DFT results

DFT-LDA gives the (110) surface of Rb2NaRhF6 (Fm-3m) (9.0 Å film) (remark: doubtful: it includes the strain energy of another functional's geometry) a specific surface energy of 0.6 J/m².

rev-vdW-DF2 predicts that a (010) slab of Ca2Sr5 (C2/m) (8.7 Å film) (remark: doubtful: it includes the strain energy of another functional's geometry) has a specific surface energy of 0.4 J/m².

vdW-DF3-opt1 gives the (11-20) surface of MgScCu2Ga2 (P-3m1) (4.2 Å film) (remark: doubtful: it includes the strain energy of another functional's geometry) a specific surface energy of 1.4 J/m².

BEEF-vdW gives a (100) slab of K2O4PtRb (I-4m2) (15.8 Å film) (remark: doubtful: it includes the strain energy of another functional's geometry) a specific surface energy of 0.6 J/m².